First-principles data

compound & space group & case & method & remark & result & experiment \\
\hline
chalcopyrite-type zinc silicon diphosphide & - & point defect Ru$_{Zn}$, 10% Ru doping & HSE & doubtful & theoretical width of the largest electronic gap close to E$_F$ 1.030 eV & undoped ZnSiP2 (chalcopyrite, I-42d): band gap 2.17 eV \\
stannite Cu2ZnSiTe4 & I-42m & Au substituting for Zn, 1 in 4 & r²SCAN & - & theoretical width of the largest electronic gap close to E$_F$ 0.413 eV; theoretical electronic gap between occupied and empty levels 0.000 eV & undoped Cu2ZnSiTe4 (stannite, I-42m): band gap 1.47 eV (300 K, direct) \\
CsRbCa2Bi2 & P4mm & - & TASK & - & theoretical width of the largest electronic gap close to E$_F$ 2.840 eV; theoretical electronic gap between occupied and empty levels 2.840 eV & - \\
Ba$_2$MgS$_2$I$_2$ & No. 139 & - & r2SCAN0 & - & theoretical width of the largest electronic gap close to E$_F$ 4.278 eV; theoretical electronic gap between occupied and empty levels 4.278 eV & - \\
Rb$_6$Ag$_3$Cr$_3$Se$_2$Cl$_{16}$ & No. 1 & closely spaced impurity pair & HSE & - & theoretical width of the largest electronic gap close to E$_F$ 1.335 eV; theoretical electronic gap between occupied and empty levels 1.335 eV; net spin magnetisation per cell 9 Bohr magnetons; maximum spin magnetic moment on a single atom 3.001 Bohr magnetons & - \\
Mg$_2$Al$_2$S$_2$Se$_3$ & - & 2D sheet & HSE & - & theoretical width of the largest electronic gap close to E$_F$ 2.489 eV; theoretical electronic gap between occupied and empty levels 2.489 eV & - \\
Mg$_3$VO$_4$ (magnesium vanadium oxide) & No. 65 & - & r2SCAN+rVV10 & - & theoretical width of the largest electronic gap close to E$_F$ 2.038 eV; theoretical electronic gap between occupied and empty levels 2.038 eV & - \\
zinc blende gallium(III) antimonide & No. 216 & point defect Zr$_{Ga}$, 1 out of 16 & TASK & - & theoretical width of the largest electronic gap close to E$_F$ 0.603 eV; theoretical electronic gap between occupied and empty levels 0.000 eV & undoped GaSb (cubic, F-43m): band gap 0.7 eV (300 K) \\
Zr3Ge2SiN8 & Imm2 & neutral Si interstitial, 28-atom cell & optB86b-vdW & doubtful: the cells may differ in a second way, such as a distortion that only some of them made, so their differences needn't come from the stated change & theoretical width of the largest electronic gap close to E$_F$ 0.759 eV; theoretical electronic gap between occupied and empty levels 0.759 eV & - \\
InGa$_7$P$_8$ (indium gallium phosphide) & No. 119 & - & DD-PBE0 & - & theoretical width of the largest electronic gap close to E$_F$ 2.002 eV; theoretical electronic gap between occupied and empty levels 2.002 eV & - \\
Al$_2$Se$_5$ (aluminum selenide) & No. 12 & point defect Al$_{i}^{0}$, calculated in a cell of 35 atoms & HSE06+D3(BJ) & - & theoretical width of the largest electronic gap close to E$_F$ 1.598 eV; theoretical electronic gap between occupied and empty levels 0.000 eV & - \\
SnPtS$_2$Se$_2$ & - & point defect S$_{Se}^{0}$ (next to 1 Pt and 2 Sn) in a sheet, calculated in a cell of 36 atoms & HISS+SOC & doubtful: the step to a band edge, which was taken from another method's bands, may not hold here & theoretical width of the largest electronic gap close to E$_F$ 1.962 eV; theoretical electronic gap between occupied and empty levels 1.962 eV & - \\
carborundum & - & point defect P$_{Si}$ in a sheet, 2.78% P doping & GGA-PBEsol & - & theoretical width of the largest electronic gap close to E$_F$ 1.898 eV; theoretical electronic gap between occupied and empty levels 0.302 eV & - \\
MgAl$_2$TiO$_6$ (magnesium aluminum titanium oxide) & No. 146 & - & RS-DDH & - & theoretical width of the largest electronic gap close to E$_F$ 6.165 eV; theoretical electronic gap between occupied and empty levels 6.165 eV & - \\
Ag3AsS4 & Pmn21 & Se substituting for Ag (site 2 of 2), 1 in 12 & r2SCAN+rVV10 & - & theoretical width of the largest electronic gap close to E$_F$ 0.490 eV; theoretical electronic gap between occupied and empty levels 0.490 eV & - \\
GeSi$_3$ & No. 6 & - & HSE & - & theoretical width of the largest electronic gap close to E$_F$ 0.791 eV; theoretical electronic gap between occupied and empty levels 0.791 eV & - \\